DFT results

According to r²SCAN with HSE06 band edges, a B monovacancy in alpha-LaB3O6 (site 4e at 0 0.78 0.25) (remark: further charges may be stable) has a transition level above valence band (+3/+2) of 0.56 eV, a transition level below conduction band (+3/+2) of 6.83 eV, a transition level above valence band (+2/+1) of 0.66 eV, a transition level below conduction band (+2/+1) of 6.74 eV, a transition level above valence band (-2/-3) of 3.09 eV and a transition level below conduction band (-2/-3) of 4.30 eV.